Calculated properties

When bis(ethylbenzene)molybdenum adsorbed on a full inhibitor layer of acetic acid (bound by AcOH + OH* → C2H3O2* + H2O; 3.4 per nm²), less one molecule per cell, on a-SiO₂ with an OH site density of 4.1 sites/nm² (1.45 nm² supercell) is calculated with optB88-vdW//r2SCAN+rVV10 (remark: not checked against measurements; a structure isn't fully relaxed; one patch of a glass that a learned potential made; the slab has a lower form), the molecular adsorption energy (negative if bound) is -0.95 eV. When the reaction Hf* + 4 F* + TMEDA(g) → Hf vacancy + HfF4(TMEDA)(g) (TMEDA = tetramethylethylenediamine) at a top Hf atom (originally bonded to already come out onto the surface, 6.3 Å from its site, and has 6 F) on fluorinated monoclinic HfO2(-111), with 18.3 F per nm² (in a rebuilt form of the surface, 1.31 nm² cell) is calculated with ωB97M-V//r2SCAN+rVV10 (remark: not checked against measurements; the surface has many rebuilt forms, and lower ones may exist; the surface is metastable, as it has a lower form), the overall reaction energy per atom removed is 0.75 eV. We ran ωB97M-V//ωB97X-D3(BJ) on gaseous Y(vinyl)Cl (name: chloro(vinyl)yttrium) (remark: not checked against measurements) and found that its adiabatic ionization energy is 5.91 eV. We ran PBEsol (partly with r2SCAN force constants) + T-matrix and Boltzmann transport on a substitutional carbon impurity at the zinc site (CZn) in zinc(II) oxide (off-site C, q = +2, direction-averaged, carrier scattering not included) (remark: the same calculation in r2SCAN missed its lab check on dopants that give free carriers; the defect's scattering is probably a little low; rough, as an atom is too loosely held to be harmonic) and found that its lattice thermal conductivity at 300 K (1e17 defects/cm³) is 46.0 W/(m K), its lattice thermal conductivity at 300 K (1e18 defects/cm³) is 43.4 W/(m K), its lattice thermal conductivity at 300 K (1e19 defects/cm³) is 32.8 W/(m K), its lattice thermal conductivity at 300 K (1e20 defects/cm³) is 15.3 W/(m K) and its lattice thermal conductivity at 300 K (1e21 defects/cm³) is 4.52 W/(m K). We ran hybrid DFT (HSE06) on interstitial carbon (Cᵢ) in 3R-molybdenum(IV) sulfide in R3m (remark: a lower state may be missing; a further charge may be stable; this method missed its lab check) and found that its only stable charge is 0.00 e. We ran RPBE//r2SCAN+rVV10 on the reaction SiMe2(nOct)(NMe2) → C12H28NSi* + H* (by C-H scission; SiMe2(nOct)(NMe2) = (dimethylamino)dimethyl(octyl)silane) on bare Ru(0001) (1.57 nm² cell) (remark: r2SCAN+rVV10 missed its lab check on barriers; crowded by its periodic images) and found that its activation barrier (from the adsorbed state) is 0.58 eV and its transition-state energy (relative to the separated reactants) is 1.93 eV. We ran hybrid DFT (HSE06) on a substitutional nitrogen impurity at the oxygen site adjacent to a substitutional nitrogen impurity at the oxygen site (NO–NO) in hexagonal lanthanum(III) oxide in P3̄m1 (lowest-energy configuration for each charge state) (remark: not checked against measurements) and found that its transition level above valence band (+3/+2) is 2.38 eV, its pressure coefficient of the transition level's height above the valence band (+3/+2) is 8 meV/GPa and its pressure coefficient of the transition level's depth below the conduction band (+3/+2) is -3 meV/GPa. We ran r2SCAN-D4//ωB97X-D3(BJ) on the gas-phase dissociation SnH2(OH)2 → SnH(OH)2 + H (remark: not checked against measurements) and found that its bond dissociation energy at 0 K is 2.91 eV. When the dissociation of an isolated RuOBr molecule into RuO and Br⁻ upon capture of a free electron is calculated with r2SCAN-D4//ωB97X-D3(BJ) (remark: not checked against measurements; a ground state's spin is unsure), the thermochemical threshold energy at 0 K is -0.11 eV. We ran ωB97M-V//ωB97X-D3(BJ) on the pre-reactive complex of the abstraction WF₆ + SiH₃ → WF₅ + SiH₃F in the gas phase (spin multiplicity 2) (remark: not checked against measurements; strong spin-orbit coupling is left out) and found that its enthalpy at 298 K relative to the separated reactants is 0.5 kJ/mol. When a Zn atom (bonded to 5 O at 1.95 to 2.34 Å) in In-Ga-Zn oxide (amorphous, 5:1:6 metal atomic ratio) (melt-quench model no. 1, without defects) is calculated with DFT (r2SCAN) (remark: such values missed their lab check; a learned potential made the glass), the quadrupole coupling C_Q of ⁶⁷Zn is -20.3 MHz and the field-gradient asymmetry η is 0.31. We ran r2SCAN+rVV10 on a surface Mo atom (bonded to 10 Mo, and to N of the adsorbate; 0.1 Å above the adsorbate-free surface's top heavy atom; one of 2 alike) beside the adsorbed product of the step SiH3(NiPr2) → SiH3* + NiPr2* on bare Mo(110) (coverage 0.89 per nm²) (remark: the product may have lower forms) and found that its shortest bond length Mo-Mo is 2.65 Å, its longest bond length Mo-Mo is 3.20 Å and its bond length Mo-N (to the adsorbate) is 2.22 Å. We ran scalar-relativistic ωB97M-V on an isolated system of one neutral nitrogen atom and one neutral selenium atom (state: lowest found, energy reference: free atoms) (remark: not checked against measurements) and found that its interaction energy (0.9 Å apart) is 62.38 eV, its interaction energy (1 Å apart) is 34.44 eV, its interaction energy (1.1 Å apart) is 17.37 eV, its interaction energy (1.2 Å apart) is 7.254 eV, its interaction energy (1.3 Å apart) is 1.478 eV and its interaction energy (1.4 Å apart) is -1.626 eV. When La on Al's site in α-Al2O3 in R-3c (neutral, La relaxed off the site) is calculated with DFT (PBEsol), the on-site force constant of La (softest direction) is 14.5 eV/Å², the on-site force constant of La (intermediate direction) is 33.9 eV/Å² and the on-site force constant of La (stiffest direction) is 33.9 eV/Å². We ran rev-vdW-DF2 on CH₃CHC adsorbed on the Si-terminated (101̄1) surface of hexagonal MoSi₂ and found that its shortest bond from adsorbate C to surface Si is 1.91 Å, its shortest bond from adsorbate C to surface Mo is 2.26 Å, its longest C-C bond length within the adsorbate is 1.50 Å and its C-H bond length within the adsorbate is 1.10 Å. When MoO₂Br₂ + SiH₂Cl₂ → MoO(SiH₂ClO)Br₂Cl (addition, gas phase) is calculated with transition-state theory with Eckart tunneling on r2SCAN-D4//ωB97X-D3(BJ) (remark: not checked against measurements; may be far slower at low pressure), the log10 of the rate constant in cm³ molecule⁻¹ s⁻¹ (100 °C, high-pressure limit) is -25.0, the log10 of the rate constant in cm³ molecule⁻¹ s⁻¹ (200 °C, high-pressure limit) is -23.0, the log10 of the rate constant in cm³ molecule⁻¹ s⁻¹ (300 °C, high-pressure limit) is -21.6 and the log10 of the rate constant in cm³ molecule⁻¹ s⁻¹ (400 °C, high-pressure limit) is -20.6.